First-principles data

We ran r²SCAN on YRhSi (No. 62) and found that its 400–700 nm absorption cross section per volume of a sphere in water in the small-particle limit is 15 μm²/μm³ and its 700–1350 nm absorption cross section per volume of a sphere in water in the small-particle limit is 6.7 μm²/μm³.
When Zr2Co2Ga (No. 71) is calculated with r²SCAN, the 400–700 nm absorption cross section per volume of a sphere in water in the small-particle limit is 14 μm²/μm³ and the 700–1350 nm absorption cross section per volume of a sphere in water in the small-particle limit is 4.6 μm²/μm³.
We ran r²SCAN on Nb2RhGa (No. 47) and found that its 400–700 nm absorption cross section per volume of a sphere in water in the small-particle limit is 11 μm²/μm³ and its 700–1350 nm absorption cross section per volume of a sphere in water in the small-particle limit is 4.8 μm²/μm³.
When MgCrB4 (No. 191) is calculated with r²SCAN, the 400–700 nm absorption cross section per volume of a sphere in water in the small-particle limit is 14 μm²/μm³ and the 700–1350 nm absorption cross section per volume of a sphere in water in the small-particle limit is 5.2 μm²/μm³.
When Ca2IrCu3Ge4 (No. 115) is calculated with r²SCAN, the 400–700 nm absorption cross section per volume of a sphere in water in the small-particle limit is 26 μm²/μm³ and the 700–1350 nm absorption cross section per volume of a sphere in water in the small-particle limit is 3.8 μm²/μm³.
We ran r²SCAN on BaCu2Ga3 (No. 63) and found that its 400–700 nm absorption cross section per volume of a sphere in water in the small-particle limit is 12 μm²/μm³ and its 700–1350 nm absorption cross section per volume of a sphere in water in the small-particle limit is 3.3 μm²/μm³.
We ran r²SCAN on Ag2Au8Ga (No. 12) and found that its 400–700 nm absorption cross section per volume of a sphere in water in the small-particle limit is 28 μm²/μm³ and its 700–1350 nm absorption cross section per volume of a sphere in water in the small-particle limit is 1.7 μm²/μm³.
We ran r²SCAN on SrLa3Ru (No. 65) and found that its 400–700 nm absorption cross section per volume of a sphere in water in the small-particle limit is 19 μm²/μm³ and its 700–1350 nm absorption cross section per volume of a sphere in water in the small-particle limit is 6.5 μm²/μm³.